1. CoNiSn3 (space group Pnnm): DFT (r2SCAN) mass per unit volume 8.51 g cm⁻³, decomposition energy (negative if stable) 65 meV per atom, atomisation energy per atom 3.81 eV per atom, density of states at the Fermi energy 0.44 per eV per atom
2. CaHgF4 (space group P4/mmm): r2SCAN+rVV10 G 31 GPa, elastic modulus 84 GPa
3. Li2TeO4 (space group P4122): r2SCAN+rVV10 net magnetic moment μ 0.0 Bohr magnetons per atom
4. NbSeS (space group P321): rev-vdW-DF2 mass per unit volume 5.30 g cm⁻³, decomposition energy (negative if stable) 43 meV per atom, density of states at the Fermi energy 0.90 per eV per atom
5. EuAg3MgIr3(SO4)8 (space group C2/m): DFT (r2SCAN) formation energy per atom -1.4 eV per atom
6. ThRh3Au2 (space group Cmmm): DFT (r2SCAN) average volume per atom 17 Å^3/atom
7. Cd2SnSiAs4 (space group I-4): the study of doping limits (r2SCAN+rVV10, against HSE06's band edges) E_C − E_F at the n-type doping limit -0.30 eV, lowest Fermi level attainable by p-type doping, referenced to the VBM 0.02 eV
8. Sc2RuTe2 (space group I-42d): hybrid DFT (HSE06) theoretical bandgap 0.0 eV